Calculated properties

In2SbBi (space group I-42d), (110) surface plane, 7.0 Å film | HSE06 | VBM depth below vacuum 4.6 eV
Ga3AlPAs3 (space group P3m1), (11-20) surface plane, 9.9 Å film | HSE06 | electron affinity (EA) 3.7 eV
NaScAs2O7 (space group C2) | HSE06 | formation energy per atom -2.1 eV/atom
ordered Ba2.5Ca0.5Mg2 (space group P4/mmm), (110) surface plane, 12.2 Å film | PBEsol | electronic DOS in a window of about ±0.2 eV centered on the Fermi energy 1.226 states/eV per atom